crystal & symmetry & system & theory & result \\
\hline
tetragonal perovskite monostrontium ruthenate & I4/mcm & (001) in-plane biaxial strain of -1.6% & MACE-MPA-0 (machine-learned potential) & strain-induced change in total energy 3.561 meV atom⁻¹; mean biaxial stress (tension positive) -2.905 GPa \\
cubic K2SiF6 & Fm-3m & +3% uniaxial strain along [111], other dimensions held & DFT-LDA & strain-induced change in total energy 0.928 meV atom⁻¹; stress along the uniaxial loading direction (positive for tension) 1.412 GPa \\
orthorhombic SnGeO4 & Cmmm & -3% [001] uniaxial strain & DFT (PBEsol) & strain-induced change in total energy 11.18 meV atom⁻¹; stress along the uniaxial loading direction (positive for tension) -11.15 GPa \\
hexagonal Pt6TiSi2 & P-6 & (0001) in-plane biaxial strain of -1% & PET-OMat-S (machine-learned potential) & strain-induced change in total energy 1.556 meV atom⁻¹; mean biaxial stress (tension positive) -1.687 GPa \\
Cu2InAlO4 & Imm2 & -3% biaxial strain in the (100) plane & SevenNet-l3i5+D3(BJ) (machine-learned potential) & strain-induced change in total energy 26.22 meV atom⁻¹; mean biaxial stress (tension positive) -12.11 GPa \\
In8P7As & R3 & -1.2% uniaxial strain along [0001] & GFN1-xTB (tight binding) & strain-induced change in total energy 0.881 meV atom⁻¹; stress along the uniaxial loading direction (positive for tension) -0.965 GPa \\
monoclinic In3AlN4 & C2/m & +2% [001] uniaxial strain & PET-OMAD-S (machine-learned potential) & strain-induced change in total energy 2.572 meV atom⁻¹; stress along the uniaxial loading direction (positive for tension) 3.444 GPa \\
monoclinic CdZn3Se3Te & Cm & -2.4% [010] uniaxial strain & DFT (PBEsol) & strain-induced change in total energy 3.070 meV atom⁻¹; stress along the uniaxial loading direction (positive for tension) -1.569 GPa \\
tetragonal Ge3Si & P-4m2 & (100) in-plane biaxial strain of -1% & r2SCAN meta-GGA & strain-induced change in total energy 2.593 meV atom⁻¹; mean biaxial stress (tension positive) -1.909 GPa \\
WMoS4 & - & two-dimensional (2D) nanosheet, uniaxial strain of +3.2% parallel to the shortest primitive vector & revPBE & strain-induced change in total energy 10.58 meV atom⁻¹; uniaxial stress (tension positive) 3.557 N/m \\
rhombohedral Ge7Si3 & R3m & -2% [11-20] uniaxial strain & PET-OMAD-S (machine-learned potential) & strain-induced change in total energy 3.265 meV atom⁻¹; stress along the uniaxial loading direction (positive for tension) -2.385 GPa \\
wurtzite magnesium monoxide & P6_3mc & (10-10) in-plane biaxial strain of +2% & DFT (PBE) & strain-induced change in total energy 4.749 meV atom⁻¹; mean biaxial stress (tension positive) 3.257 GPa \\